First-principles data

orthorhombic Ba2ZnBi2 [Ibam], Ba vacancy / r2SCAN+rVV10 with HSE06 band edges / charge-state transition level (0/-1) referenced to the VBM: 0.01 eV / charge-state transition level (0/-1) under the CBM: 0.54 eV / charge-state transition level (-1/-2) referenced to the VBM: 0.04 eV / charge-state transition level (-1/-2) under the CBM: 0.51 eV